formula; case; functional; remark; ²⁹Si principal hyperfine coupling constant (smallest in magnitude) [MHz]; middle principal silicon-29 HFC value by magnitude [MHz]; silicon-29 hyperfine interaction along the principal axis of strongest coupling [MHz]
4H-SiC; Ti(Si)–F(C) center, 4H polytype, charge 0, spin 1/2, on the hexagonal site of Si and the quasi-cubic site of C, about Cs symmetry, nucleus: Si with 4 C at 1.88 to 1.90 Å, 5.21 Å from the atom with the most spin, mean of 2 alike; DFT-HSE06; the isotropic part lacks core polarization; -15.8; -16.3; -20.2